DFT results

Within r2SCAN, a Ga atom occupying an Al lattice site (GaAl) in AlPb2Zr5 (C2/c) (1 in 4) is found to have a density of states within about 0.4 eV of the Fermi level of 0.877 states/eV per atom.
An In atom occupying an Ag lattice site (InAg) in AgPd2Se4 (I4_1/amd) (1 in 4) was studied in HSE06, where its density of states within about 0.4 eV of the Fermi level equals 0.450 states/eV per atom.
Within MS-B86bl, Ca6As3O2 (I4/mmm) is found to have a density of states within about 0.4 eV of the Fermi level of 0.518 states/eV per atom.
Within PBEsol, Ba2NbO12Pb2Ta3 (I4mm) is found to have a density of states within about 0.4 eV of the Fermi level of 0.327 states/eV per atom and an energy of mixing from BaPbTa2O6 and BaPbNb2O6 in the P4/mmm structure of -3.997 meV/atom.